First-principles data

At the optB88-vdW//rev-vdW-DF2 level, Ru(dmpd)2(ads) → Ru(CH3C(CH)CHC(CH2)CH3)(dmpd)(ads) + H(ads) on Ru(0001) bearing 7.5 NH per square nanometre (1.59 nm² cell, dmpd: 2,4-dimethylpentadienyl) (remark: the same calculation in rev-vdW-DF2 missed its lab check on clean surfaces' barriers; the layer has a lower arrangement that the search missed; it binds differently on the clean surface) shows a transition-state energy relative to that on the clean surface, both referenced to the gas phase of 1.45 eV.